[PBEsol on HSE06 geometries] monoclinic ZrO2 (P2_1/c), point defect V_Zr, charge -1, spin 1/2, about C1 symmetry, nucleus: Zr with 7 O at 2.06 to 2.28 Å, 5.8 Å from the atom with the most spin (remark: the state is in doubt; the isotropic part lacks core polarization): axial hyperfine parameter b of ⁹¹Zr (defined by A∥ = a + 2b) = -0.16 MHz